{"formula": "Sc3ZrO6", "sg": "No. 11", "case": "neutral O vacancy (site 4 of 6), 40-atom supercell", "xc": "r2SCAN+rVV10", "density of states within about 0.4 eV of the Fermi level [states/eV per atom]": 0.105}
{"formula": "Zr2Ti2VN5", "sg": "No. 107", "case": "(110) surface plane, 4.4 Å thick film", "xc": "PBEsol", "surface energy [J/m2]": 1.42}
{"formula": "AlSnO3", "sg": "No. 162", "case": "(10-11) surface plane, 10.8 Å thick film", "xc": "HSE06", "ionization energy [eV]": 7.63}
{"formula": "Ag2Al7", "sg": "No. 162", "case": "(11-20) surface plane, 7.6 Å thick film", "xc": "r2SCAN", "surface energy [J/m2]": 0.95}
{"formula": "LuSBr", "sg": "Pmmn", "case": "P substituting for S, 1 in 8", "xc": "DD-r2SCANH", "calculated gap between filled and empty levels [eV]": 2.176, "net spin moment of the cell [μB]": 1, "largest spin moment on one atom [μB]": 0.567}
{"formula": "Rb2WF4Cl2", "sg": "No. 12", "xc": "optPBE-vdW", "density of states within about 0.4 eV of the Fermi level [states/eV per atom]": 0.773}
{"formula": "CrTiZrN3", "sg": "No. 107", "xc": "r2SCAN", "density of states within about 0.4 eV of the Fermi level [states/eV per atom]": 0.346, "spin polarisation near the Fermi level [%]": -2.50, "largest spin moment on one atom [μB]": 2.805}
{"formula": "Hf2Ge", "sg": "No. 189", "case": "Zr on the Hf site (11-fold site), substitution level 1/18", "xc": "r2SCAN", "lattice constant a [Å]": 7.346, "lattice constant c [Å]": 3.748, "mean distance from the doped site to its 11 nearest neighbours [Å]": 3.069, "change in volume per atom [%]": 0.243}
{"formula": "Cs4RhO4", "sg": "No. 87", "case": "(100) surface plane, 17.2 Å thick film", "xc": "r2SCAN+D3(BJ)", "remark": "not the ground state", "net magnetic moment [μB/atom]": 0.33}
{"formula": "AgCu2", "sg": "No. 139", "xc": "HSE06", "density of states within about 0.2 eV of the Fermi level [states/eV per atom]": 0.242, "mean Fermi velocity [10⁵ m/s]": 12.19}
{"formula": "Ge4N4SO", "sg": "Cm", "xc": "r2SCAN", "mean electron effective mass [m_e]": 0.29}
{"formula": "Hf2NiSi2", "sg": "No. 127", "case": "(100) surface plane, 6.1 Å thick film", "xc": "r2SCAN", "remark": "doubtful: the gap is so narrow that the bands may be crossed or inverted", "calculated band gap [eV]": 0.11}
{"formula": "Be2HgZn3S6", "sg": "No. 5", "case": "(100) surface plane, 16.7 Å thick film", "xc": "MS1", "ionization energy [eV]": 6.07}
{"formula": "SrCoSi", "sg": "No. 129", "xc": "r2SCAN", "lattice constant a [Å]": 3.892, "lattice constant c [Å]": 9.063, "density [g/cm³]": 4.224, "mean distance to the nearest neighbour [Å]": 2.556, "shortest distance between two atoms [Å]": 2.244}
{"formula": "Sn3Ge3Se2Te4", "sg": "No. 1", "case": "neutral H at an interstitial site, vs. pure elements, 24 atoms/cell", "xc": "MACE-MPA-0 (machine-learned potential)", "remark": "doubtful: it includes the strain energy of another functional's geometry", "formation energy [eV]": 0.88}
{"formula": "In3GaSb4", "sg": "Cm", "case": "Sn substituting for Sb (site 6 of 8), 1 in 24", "xc": "LDA", "remark": "doubtful: it includes the strain energy of another functional's geometry", "substitution energy [eV]": 0.66}
{"formula": "W5Si3 (pentatungsten trisilicide)", "sg": "No. 15", "case": "Re on the W site (6-fold site), substitution level 1/20", "xc": "PET-MAD-S 1.6 (machine-learned potential)", "substitution energy [eV]": 0.00}
{"formula": "TiNbW4N6", "sg": "No. 25", "case": "neutral W vacancy (site 1 of 2), 48-atom supercell", "xc": "r2SCAN+SOC", "density of states within about 0.4 eV of the Fermi level [states/eV per atom]": 0.289}
{"formula": "CaY6Se8", "sg": "No. 225", "xc": "PET-MAD-S 1.6 (machine-learned potential)", "formation energy [eV/atom]": -2.13}
{"formula": "Y2CI2", "sg": "R-3m", "case": "neutral Y vacancy, 35-atom cell", "xc": "rVV10", "remark": "doubtful: the moment doesn't fit the electron count, so bands are partly filled on this k-mesh", "net spin moment of the cell [μB]": 2, "largest spin moment on one atom [μB]": 0.398}
{"formula": "Li2Ba2ZrS5", "sg": "C2/m", "xc": "r2SCAN+rVV10", "volume [Å³/atom]": 23.1}
{"formula": "MgTaN2", "sg": "No. 141", "case": "(101) surface plane, 7.7 Å thick film", "xc": "HSEsol+SOC", "calculated band gap [eV]": 0.00}
{"formula": "Mg3Y4Sn", "sg": "No. 166", "case": "Pb on the Mg site (next to 3 Mg, 3 Sn and 8 Y), substitution level 1/12", "xc": "r2SCAN", "substitution energy [eV]": -1.20}
{"formula": "Hf3TiBi4", "sg": "No. 59", "case": "2D sheet, 1L", "xc": "LDA", "remark": "doubtful", "density of states within about 0.2 eV of the Fermi level [states/eV per atom]": 0.561}